First-principles data

When ZrTiCr₄ [P6₃mc] is calculated with r2SCAN, the net magnetic moment μ is 0.0 Bohr magnetons per atom.
We ran HSE06 with spin-orbit coupling on AgPb₂SbTe₄ [P4/mmm] and found that its Eg(HSE06) − Eg(HSE06+SOC) is 0.00 eV.
We ran PBE on MgMn2O4 [Imma] and found that its net magnetic moment μ is 0.3 Bohr magnetons per atom. When MgMn2O4 (phase not stated) is measured, the saturation moment per atom is 0.029 μB (4.2 K, approximate).
When Ba₂NBr [R3̄m] is calculated with HSEsol, the enthalpy of formation is -1.4 eV/atom.
We ran r2SCAN on MoMnP [Pnma] and found that its cell volume per atom is 13 Å3/atom.
When B-type Tm₂O₃ is calculated with HISS (remark: 4f levels left out), the calculated HISS band gap is 6.65 eV and the calculated difference between the lowest direct and fundamental band gaps (E_dir − Eg) in HISS is 0.19 eV. Experiment gives Tm2O3 (Ia-3) a band gap of 5.4 eV.
When NaAl(CO₃)(OH)₂ [Imma] is calculated with r2SCAN+rVV10, the calculated density is 2.49 g/cm³, the energy above the convex hull of competing phases is -4 meV atom⁻¹ and the cohesive energy is 5.15 eV/atom. In experiments on NaAl(CO3)(OH)2 (Imma), the density is 2.44 g/cm³ (dawsonite, specific gravity).
We ran r2SCAN on CoPd₃Sn₄ [Pm] (non-spin-polarized) and found that its calculated density is 9.50 g/cm³, its cohesive energy is 4.08 eV/atom and its DOS at the Fermi level is 0.32 per eV per atom.
When CrVCl₄ [C2/c] is calculated with a study of an altermagnet's splitting in HSE06 (with r2SCAN+U+rVV10's k-mesh correction), the average altermagnetic spin splitting (HSE06) is 0.059 eV.
When half-Heusler LiMgBi [F-43m] is calculated with r2SCAN, the cell volume per atom is 26 Å3/atom.
When Ac₂HAsO₂ [Imm2] is calculated with LDA, the enthalpy of formation is -2.4 eV/atom.
We ran r2SCAN on Mg₂CoH₅ [P4/nmm] and found that its calculated density is 2.93 g/cm³, its energy above the convex hull of competing phases is -66 meV atom⁻¹ and its cohesive energy is 2.78 eV/atom. Experimentally, it has a density of 2.882 g/cm³.